{"formula": "reaction Ru(CH2CHCHCH2)(PhEt)* → Ru(CH2CHCHCH)(PhEt)* + H* on Ru(0001) precovered with 10.1 H per nm²", "case": "1.59 nm² cell, PhEt: ethylbenzene", "xc": "rev-vdW-DF2", "remark": "this method missed its lab check on clean surfaces' barriers; the barrier may be far too high, as the path may not begin at the reactant's lowest pose; the search may have missed a lower arrangement of the layer", "transition-state energy relative to the adsorbed reactant [eV]": 1.00, "ETS − E(gas-phase reactant) [eV]": -1.84, "transition-state energy relative to that on the clean surface, both referenced to the gas phase [eV]": 1.07}
{"formula": "the reaction (CH3)3CNH* → (CH3)3CN* + H* on Mo(111)", "xc": "RPBE//rev-vdW-DF2", "transition-state energy relative to the adsorbed reactant [eV]": 1.06}